| crystal | symmetry | case | method | ionisation energy [eV] |
|---|---|---|---|---|
| bismuth telluride | - | neutral vacant Te site (site 3 of 3) in a sheet, supercell size: 30 atoms | DFT-r2SCAN | 4.95 |
| RbNaSe | P4/nmm | (100) surface, 9.6 Å film | DFT-HSE06 | 4.08 |
| HNSr(001) surface | Cmcm, no. 63 | film thickness 10.8 Å | DFT-PBEsol | 2.67 |
| Cu2Se2Sr(11-20) surface | P-3m1, no. 164 | film thickness 8.2 Å | rev-vdW-DF2 | 3.88 |
| In5Cl3I2 | C2/m | (010) surface, 4.8 Å film | DFT-HSE06 | 5.62 |
| S4SnZr | Pmc21, no. 26 | two-dimensional structure, thickness 1 layer | HLE17 | 8.24 |
| MgPb3S3Se(010) surface | Cm, no. 8 | film thickness 8.2 Å | DFT (LDA) | 5.02 |
| FGaS | Pnnm, no. 58 | two-dimensional structure, layer count 2 | DFT-r2SCAN | 8.89 |
| Pb4S4SeSn(010) surface | Imm2, no. 44 | film thickness 8.9 Å | DFT-HSE06 | 4.56 |
| F7SrTa(010) surface | P21/m, no. 11 | film thickness 3.6 Å | r²SCAN+rVV10+SOC | 9.23 |
| BaSb2Th(11-20) surface | R-3m, no. 166 | film thickness 9.2 Å | DFT-PBEsol | 3.65 |
| GaIn5S3Se3 | Cm, no. 8 | two-dimensional structure, layer count 2 | rVV10 | 5.95 |
| AsCa2GaGe(010) surface | P21/m, no. 11 | film thickness 8.3 Å | DFT (LDA) | 3.85 |
| trigonal potassium hexahydridosilicate(11-20) surface | - | film thickness 10.6 Å | PBEsol+D3(BJ) | 3.71 |
| SnGeO4 | Pmmm | (100) surface, 7.6 Å film | optB86b-vdW | 6.61 |
| Cd4Se5Zn(11-20) surface | R3m, no. 160 | film thickness 8.5 Å | DFT-PBEsol | 5.72 |
| AlGa2P2Sb(010) surface | Cm, no. 8 | film thickness 6.0 Å | TASK | 5.41 |
| K2NaScF6 | - | (100) film, about 12 Å thick, with Cl for the outermost F | HISS | 8.99 |
| Na2Li2SrP2 | R-3m | (11-20) surface, 6.6 Å film | rev-vdW-DF2 | 3.69 |
| F4FeMg(001) surface | C2/c, no. 15 | film thickness 5.3 Å | DFT-PBEsol | 4.22 |
| AuFrSe(100) surface | Cmcm, no. 63 | film thickness 7.3 Å | DFT-PBEsol | 4.17 |
| K2Li2SnTe4 | - | film, in (110) orientation,, ~9 Å thick, indexed on the ordered crystal's axes, outermost Te replaced by Se | N12-SX | 5.80 |
| Pb3S2Sn2Te3(010) surface | Cm, no. 8 | film thickness 8.7 Å | rev-vdW-DF2 | 4.73 |
| Cd3MgTe5Zn(11-20) surface | R3m, no. 160 | film thickness 4.5 Å | DFT-PBEsol | 5.50 |